First-principles data

PET-MAD-S 1.6 (machine-learned potential) run on AlRhRuTi (F-43m, #216), (110) biaxial strain, ε = +1.2% finished: cell volume per atom = 14.1 Å3/atom